First-principles data

ordered Hf₀.₅Zr₀.₅S₂, 2D sheet, +2.4% uniaxial strain along the shortest lattice vector, other dimensions fixed | DFT-PBEsol (remark: without LO-TO splitting) | highest phonon wavenumber at q = 0 (without LO–TO splitting): 326 1/cm
InGa2As3 (I-4m2), +2.4% biaxial strain in the (001) plane | PET-OMAD-S (machine-learned potential) (remark: without LO-TO splitting) | highest phonon wavenumber at q = 0 (without LO–TO splitting): 237 1/cm